DFT results

LiBaSb (P63/mmc) by r2SCAN => density ρ 4.58 g cm⁻³, energy above the convex hull of competing phases -66 meV/atom, cohesive energy 3.20 eV per atom
cubic NiK2F6 (Fm-3m) by r2SCAN+rVV10 => lowest optical phonon frequency at Γ 98 cm⁻¹, highest zone-centre vibrational frequency including the LO shift 691 cm⁻¹
cubic MgLiP (F-43m), temperature: 300 by Boltzmann equation in PET-MAD (on a structure that the potential relaxed and DFT didn't) => average lattice thermal conductivity at 300 K from the Boltzmann transport equation with a machine-learned potential 13.80 W/mK, maximum directional lattice thermal conductivity κ_lat at T = 300 K (BTE with MLIP force constants) 13.80 W/mK, Boltzmann-transport lattice thermal conductivity κl along the poorest-conducting direction at 300 K from a machine-learned force field 13.8 W/mK, MLIP-based Boltzmann-transport lattice thermal conductivity anisotropy (highest/lowest direction) at 300 K 1.00, average isotopically pure lattice thermal conductivity at 300 K (BTE, machine-learning potential) 14.40 W/mK, MLIP-predicted mean relative line width of the phonon modes at 300 K from the Peierls-Boltzmann equation 1.0 %
orthorhombic CoCeGe2 (Cmcm) by PBEsol, fully quasi-harmonic => fully quasi-harmonic average linear thermal expansivity at 300 K using the PBEsol functional 11.5 ×10⁻⁶ K⁻¹
rhombohedral Ba2SbI (R-3m) by r2SCAN+rVV10 => volume per atom 45 Å³/atom
rhombohedral ZnK4As2 (R-3m) by r2SCAN+rVV10 => net magnetization 0.0 μB/atom
Fe2VAl (Fm-3m) by r2SCAN => net magnetization 0.0 μB/atom
cubic K2SiF6 by r2SCAN => density ρ 2.82 g cm⁻³, energy above the convex hull of competing phases -73 meV/atom, cohesive energy 4.71 eV per atom; vs experiment: density = 2.665 g/cm³ (cubic, 290 K)